Computed values

formula; space group; case; functional; result
chromium(V) fluoride; Pbcm; vanadium-for-Cr substitution, 1 in 4; HSEsol; "calculated gap between filled and empty levels 2.886 eV; net spin moment of the cell 3 μB; largest spin moment on one atom 0.899 μB"
Co3Ru2; Immm; -; DFT (LDA); net moment 0.79 μB/atom
Zr2ScMgC; P4/mmm; Mn-for-Mg substitution (Mn(Mg)), 1 in 8; DFT (r2SCAN); "lattice constant a 4.601 Å; lattice constant c 4.566 Å; mean distance from the doped site to its 12 nearest neighbours 3.200 Å; change in volume per atom -0.398 %"
P2WO8; P-3m1; -; TASK; calculated band gap 2.51 eV